Simulation summary

Calculations on CoCrP2(010) (No. 11) (7.7 Å thick film) with r²SCAN yield a net spin moment of 0.42 μB/atom.
Calculations on In at the Zn position in cubic ZnO2 (sublattice concentration 1/16) with r²SCAN yield a substitution energy of -0.08 eV.
Calculations on a neutral missing F atom (site 2 of 3) in MoF5 (No. 15) (36-atom supercell) with rVV10 yield a total spin moment m_s of the cell of 7 μB and a largest local spin magnetic moment μ_spin of 0.990 μB.
With rev-vdW-DF2, we obtain for Hf4S5Te3 (No. 6) a D(E) averaged from about 0.4 eV below to about 0.4 eV above E_F of 0.144 states/eV per atom.